First-principles data

formula	space group	theory	largest persistent d-electron local moment in the paramagnet [Bohr magnetons]	max. instantaneous d moment [Bohr magnetons]	ratio of the quasiparticle effective mass to the band mass
VNi5	C2/m	PBEsol+DMFT	0.174	1.899	1.585